Task: estimate the r2SCAN with HSE06's shift result for amorphous Sb$_{22}$Ge$_{17}$S$_{37}$Se$_{24}$ (remark: a learned potential made the glass; this method failed a lab check: Tauc gap, between like materials).
Answer: theoretical Tauc gap 1.70 eV

Task: estimate the r2SCAN with HSE06's shift result for amorphous La47Pb25Te28 oxide (remark: a learned potential made the glass).
Answer: theoretical Tauc gap 3.17 eV and refractive index at 633 nm 2.077

Task: estimate the r2SCAN+D3 result for amorphous Sb24Ge23Ga12Se41 (remark: a learned potential made the glass).
Answer: formation energy per atom -0.170 eV per atom

Task: estimate the r2SCAN result for amorphous Si71P15Al14 oxide (remark: a learned potential made the glass).
Answer: zero-frequency dielectric constant 4.32

Q: What does r2SCAN with HSE06's shift give for amorphous 53.8Ta$_2$O$_5$–46.2HfO$_2$ (mol%) (remark: a learned potential made the glass)?
A: The theoretical Tauc gap is 4.74 eV and the refractive index at 633 nm is 2.078.

Task: estimate the r2SCAN+rVV10 result for amorphous 56.1La$_2$O$_3$–30.8Ta$_2$O$_5$–13.1TeO$_2$ (mol%) (remark: a learned potential made the glass).
Answer: volumetric mass density 6.899 g cm⁻³, Young's modulus of elasticity 76.7 GPa, average coordination number of the cations 6.53, bond length averaged over all bonds 2.322 Å and formation energy per atom -3.37 eV per atom

Task: estimate the r2SCAN+rVV10 result for amorphous Si$_{0.64}$B$_{0.28}$Ba$_{0.08}$O$_{0.985}$N$_{0.53}$ (remark: a learned potential made the glass).
Answer: volumetric mass density 2.749 g cm⁻³, Young's modulus of elasticity 86.0 GPa, average coordination number of the cations 4.00, bond length averaged over all bonds 1.817 Å and formation energy per atom -2.17 eV per atom

Q: What does r2SCAN give for amorphous Hf$_{0.76}$Al$_{0.24}$O$_{1.462}$N$_{0.279}$ (remark: a learned potential made the glass)?
A: The zero-frequency dielectric constant is 19.3.

Task: estimate the r2SCAN+rVV10 result for amorphous 43.7SnO$_2$–41.4ZnO–14.9In$_2$O$_3$ (mol%) (remark: a learned potential made the glass).
Answer: volumetric mass density 6.494 g cm⁻³, Young's modulus of elasticity 112 GPa, average coordination number of the cations 5.36, bond length averaged over all bonds 2.077 Å and formation energy per atom -1.72 eV per atom

Q: What does r2SCAN with HSE06's shift give for amorphous 66.7SnO$_2$–24In$_2$O$_3$–9.3Ga$_2$O$_3$ (mol%) (remark: a learned potential made the glass)?
A: The theoretical Tauc gap is 2.22 eV and the refractive index at 633 nm is 2.085.

Task: estimate the r2SCAN+rVV10 result for amorphous Hf$_{0.66}$Si$_{0.18}$Sr$_{0.16}$O$_{1.079}$N$_{0.508}$ (remark: a learned potential made the glass).
Answer: volumetric mass density 7.761 g cm⁻³, Young's modulus of elasticity 130 GPa, average coordination number of the cations 5.73, bond length averaged over all bonds 2.171 Å and formation energy per atom -2.88 eV per atom

Q: What does r2SCAN+rVV10 give for amorphous 87.6TiO$_2$–7.3Nb$_2$O$_5$–5.1Ta$_2$O$_5$ (mol%) (remark: a learned potential made the glass)?
A: The volumetric mass density is 4.530 g cm⁻³, the Young's modulus of elasticity is 114 GPa, the average coordination number of the cations is 5.68, the bond length averaged over all bonds is 1.948 Å and the formation energy per atom is -3.21 eV per atom.

Q: What does r2SCAN with HSE06's shift give for amorphous 69.3SiO$_2$–15.7K$_2$O–15B$_2$O$_3$ (mol%) (remark: a learned potential made the glass)?
A: The theoretical Tauc gap is 6.32 eV and the refractive index at 633 nm is 1.482.

Q: What does r2SCAN give for amorphous W50Cu25N15Hf10 (remark: a learned potential made the glass)?
A: The volumetric mass density is 14.78 g cm⁻³, the mean number of nearest neighbours is 11.0, the bond length averaged over all bonds is 2.723 Å and the formation energy per atom is 0.0802 eV per atom.

Q: What does r2SCAN give for amorphous Al50Si38La12 oxynitride with 10% N (remark: a learned potential made the glass)?
A: The formation energy per atom is -2.917 eV per atom.

Task: estimate the r2SCAN with HSE06's shift result for amorphous Si52N48 at 2.875 g/cm³ (remark: a learned potential made the glass; this method failed a lab check: refractive index).
Answer: refractive index at 633 nm 2.539

Q: What does r2SCAN give for amorphous Al39B36Si25 oxide (remark: a learned potential made the glass)?
A: The zero-frequency dielectric constant is 5.00.

Q: What does r2SCAN give for amorphous 21.1La$_2$O$_3$–19.7Y$_2$O$_3$–32.4ZrO$_2$–26.8SrO (mol%) (remark: a learned potential made the glass)?
A: The zero-frequency dielectric constant is 20.5.

Task: estimate the r2SCAN result for amorphous Fe69Y16Si15 (remark: a learned potential made the glass).
Answer: volumetric mass density 6.331 g cm⁻³, mean number of nearest neighbours 12.1, bond length averaged over all bonds 2.738 Å and formation energy per atom -0.0628 eV per atom

Q: What does r2SCAN with HSE06's shift give for amorphous Sb33Te52Se15 (remark: a learned potential made the glass; this method failed a lab check: Tauc gap, between like materials)?
A: The theoretical Tauc gap is 0.714 eV.

Q: What does r2SCAN+rVV10 give for amorphous Ge$_{34}$Se$_{33}$Te$_{33}$ (remark: a learned potential made the glass)?
A: The volumetric mass density is 4.841 g cm⁻³, the Young's modulus of elasticity is 19.6 GPa, the mean number of nearest neighbours is 2.67, the bond length averaged over all bonds is 2.516 Å and the formation energy per atom is -0.0725 eV per atom.

Q: What does r2SCAN with HSE06's shift give for amorphous As$_{33}$Se$_{53}$S$_{14}$ (remark: a learned potential made the glass; this method failed a lab check: Tauc gap, between like materials)?
A: The theoretical Tauc gap is 1.62 eV.

Q: What does r2SCAN with HSE06's shift give for amorphous Zr47Al31Hf11Y11 oxynitride with 45% N (remark: a learned potential made the glass)?
A: The theoretical Tauc gap is 3.41 eV and the refractive index at 633 nm is 2.335.

Task: estimate the r2SCAN+rVV10 result for amorphous 25Ta$_2$O$_5$–43.7HfO$_2$–31.2MgO (mol%) (remark: a learned potential made the glass).
Answer: volumetric mass density 7.653 g cm⁻³, Young's modulus of elasticity 127 GPa, average coordination number of the cations 5.78, bond length averaged over all bonds 2.031 Å and formation energy per atom -3.27 eV per atom